First-principles data

rhombohedral AgCu2Ti2 (No. 160) by vdW-DF-cx -> density of electronic states g(E) within roughly 0.2 eV on either side of the Fermi level 1.043 states/eV per atom